Computed values

Ti2V2GeSi (space group P4mm), Mo substituting for V, 1 in 8 by rev-vdW-DF2 -> near-Fermi-level density of states (DOS, window half-width ≈ 0.4 eV) 0.587 states/eV per atom
scandium nickel oxide (Sc₂Ni₂O₇) (space group Fd3̄m), Ti_{Sc}, 1 in 8 by DFT (PBEsol) -> lattice constant a 9.402 angstrom, mean dopant–neighbour distance over the 8 closest atoms 2.126 angstrom, ΔV/V (per-atom volumes) -0.701 %